First-principles data

Ge2 Rh1 Y1 Zn1 [I-4m2, tetragonal]; r2SCAN meta-GGA; 400–700 nm absorption cross section per volume of a sphere in water in the small-particle limit: 16 μm²/μm³; 700–1350 nm absorption cross section per volume of a sphere in water in the small-particle limit: 5.3 μm²/μm³
Ba1 La1 Pt2 Sb2 [P-3m1, trigonal]; r²SCAN+rVV10; 400–700 nm absorption cross section per volume of a sphere in water in the small-particle limit: 19 μm²/μm³; 700–1350 nm absorption cross section per volume of a sphere in water in the small-particle limit: 6.9 μm²/μm³
Al2 Ga3 Sc1 [Cmmm, orthorhombic]; r2SCAN meta-GGA; 400–700 nm absorption cross section per volume of a sphere in water in the small-particle limit: 7.6 μm²/μm³; 700–1350 nm absorption cross section per volume of a sphere in water in the small-particle limit: 2.5 μm²/μm³
Ga1 Ge1 Sn2 [I-42d, tetragonal]; r2SCAN meta-GGA; 400–700 nm absorption cross section per volume of a sphere in water in the small-particle limit: 11 μm²/μm³; 700–1350 nm absorption cross section per volume of a sphere in water in the small-particle limit: 12 μm²/μm³
Au1 Ba2 N1 Zn1 [P2<sub>1</sub>/m, monoclinic]; r²SCAN+rVV10; 400–700 nm absorption cross section per volume of a sphere in water in the small-particle limit: 18 μm²/μm³; 700–1350 nm absorption cross section per volume of a sphere in water in the small-particle limit: 14 μm²/μm³
Ir2 P1 Y1 [I4<sub>1</sub>/amd, tetragonal]; r2SCAN meta-GGA; 400–700 nm absorption cross section per volume of a sphere in water in the small-particle limit: 13 μm²/μm³; 700–1350 nm absorption cross section per volume of a sphere in water in the small-particle limit: 4.7 μm²/μm³
Al9 Ca1 Ni1 [P6<sub>3</sub>/mmc, hexagonal]; r2SCAN meta-GGA; 400–700 nm absorption cross section per volume of a sphere in water in the small-particle limit: 7.6 μm²/μm³; 700–1350 nm absorption cross section per volume of a sphere in water in the small-particle limit: 2.9 μm²/μm³
Pt9 Sc2 Ta1 [P4/mmm, tetragonal]; r2SCAN meta-GGA; 400–700 nm absorption cross section per volume of a sphere in water in the small-particle limit: 7.1 μm²/μm³; 700–1350 nm absorption cross section per volume of a sphere in water in the small-particle limit: 2.6 μm²/μm³
As1 P3 S2 Y6 [C2/m, monoclinic]; r2SCAN meta-GGA; 400–700 nm absorption cross section per volume of a sphere in water in the small-particle limit: 9.1 μm²/μm³; 700–1350 nm absorption cross section per volume of a sphere in water in the small-particle limit: 20 μm²/μm³
Bi1 Sc2 Te1 [Pbcm, orthorhombic]; r²SCAN+rVV10; 400–700 nm absorption cross section per volume of a sphere in water in the small-particle limit: 14 μm²/μm³; 700–1350 nm absorption cross section per volume of a sphere in water in the small-particle limit: 6.8 μm²/μm³
La2 Pt4 Sb1 Sn3 [P-4m2, tetragonal]; r2SCAN meta-GGA; 400–700 nm absorption cross section per volume of a sphere in water in the small-particle limit: 20 μm²/μm³; 700–1350 nm absorption cross section per volume of a sphere in water in the small-particle limit: 7.1 μm²/μm³
Al4 Y3 [Immm, orthorhombic]; r2SCAN meta-GGA; 400–700 nm absorption cross section per volume of a sphere in water in the small-particle limit: 17 μm²/μm³; 700–1350 nm absorption cross section per volume of a sphere in water in the small-particle limit: 6.0 μm²/μm³